DFT results

1. TlAgO$_{2}$ (space group R$\bar{3}$m), (11$\bar{2}$0) surface plane, 5.1 Å thick film: HSE computed lowest direct band-gap energy E$_{dir}$ 1.392 eV
2. tin monosulfide (space group I4/m): HISS computed lowest direct band-gap energy E$_{dir}$ 2.352 eV; vs experimental value: SnS (orthorhombic, Pnma): smallest direct gap = 1.3 eV
3. Mo2SSe2Te (space group C2/m), sheet, 2 layers: DFT-LDA computed lowest direct band-gap energy E$_{dir}$ 1.374 eV
4. trirutile WNbLiO$_{6}$, (100) surface plane, 7.0 Å thick film: HSE computed lowest direct band-gap energy E$_{dir}$ 4.260 eV